Calculated properties

SiH4 on the unpassivated (10-10) face of wurtzite ZnO, coverage 0.75 × 10¹⁴ cm⁻², molecular state by r2SCAN+rVV10 (remark: at best metastable, as a reacted form is lower in r2SCAN+rVV10) -> shortest H-Zn bond length between adsorbate and surface 1.88 Å, largest change in Si-H bond length on adsorption 0.034 Å